First-principles data

According to DFT-PBEsol, the (10-10) facet of nickeline (nickel arsenide) (12.5 Å film) has a WF of 4.9 eV.